The reaction Zr(Me2amd)2* + 2 F* → Zr vacancy + ZrF2(Me2amd)2(g) (Me2amd = N,N'-dimethylacetamidinate) at a top Zr atom (originally bonded to 6 F) on β-ZrF4(100) (1.54 nm² cell) was studied in ωB97M-V//r2SCAN+rVV10 (remark: not checked against measurements; a state may be metastable), where its energy required for desorption of the etch product equals 4.36 eV.

The reaction Al* + 3 F* → Al vacancy + AlF3(g) at a top Al atom (originally bonded to 5 F) on α-AlF3(01-12) at the pentacoordinated surface site (1.92 nm² slab cell) was studied in ωB97M-V//r2SCAN+rVV10 (remark: not checked against measurements), where its energy required for desorption of the etch product equals 5.46 eV.

The reaction HfI4* → Hf vacancy + HfI4(g) at a top Hf atom (originally bonded to 4 O and 3 Cl) on chlorinated monoclinic HfO2(-111) surface at a Cl coverage of 9.2 nm⁻² (1.31 nm² slab cell) was studied in rev-vdW-DF2//r2SCAN+rVV10 (remark: not checked against measurements; includes the strain of a crowded layer; may include a rearrangement of the surface), where its energy required for desorption of the etch product equals 1.22 eV.

The reaction La(HCOO)2* + F* → La vacancy + LaF(HCOO)2(g) at a top La atom (originally bonded to 9 F) on LaF3(0001) (1.33 nm² cell) was studied in ωB97M-V//r2SCAN+rVV10 (remark: not checked against measurements), where its energy required for desorption of the etch product equals 6.46 eV.